DFT results

At the DFT (r2SCAN) level, CrLiSe₂ (space group R3m, No. 160) (remark: without LO-TO splitting) shows a maximum zone-center phonon frequency (no LO-TO splitting) of 407 1/cm.
At the HISS level, Na2CoSnO4 (space group P2/m) shows a calculated band-gap energy of 4.05 eV.
According to DFT (r2SCAN), Y3Sb2S (space group P-3m1) has a formation energy per atom of -1.67 eV atom⁻¹.
At the TPSSh level, Ba₂O₆PdTi (space group Fm-3m, No. 225) shows a calculated direct band gap of 1.557 eV.
According to SevenNet-0 (machine-learned potential), Ba₂MgO₃ (space group Immm, No. 71) (remark: without LO-TO splitting) has a maximum zone-center phonon frequency (no LO-TO splitting) of 409 1/cm.
According to GW (G₀W₀@r2SCAN), GaInO₆SnSr (space group R3, No. 146) (in the SrAlInSnO₆ lattice) has a calculated band-gap energy of 3.76 eV.
At the DFT (r2SCAN) level, ordered Hf₀.₅Zr₀.₅Co₂ (space group F-43m, No. 216) shows a wavenumber of the lowest-lying optical phonon at the Brillouin zone centre (negative if imaginary) of 117.4 1/cm.
At the SevenNet-0 (machine-learned potential) level, ordered BeS₀.₈Te₀.₂ (space group I-4m2, No. 119) shows a bulk modulus B of 84 GPa.
At the AM05 level, CsHgNaO₂ (space group I4mm, No. 107) shows a hole effective mass (harmonic mean over directions) of 1.357 m₀.
According to TASK, B₂SrTe₄ (space group Cccm, No. 66) has a calculated band-gap energy of 1.00 eV.
According to DFT (r2SCAN), CuPtAl2 (space group Pmmm) has a formation energy per atom of -0.63 eV atom⁻¹.
According to PET-OMAD-S (machine-learned potential), AgGaPt₂ (space group P4/mmm, No. 123) has a bulk modulus B of 178 GPa.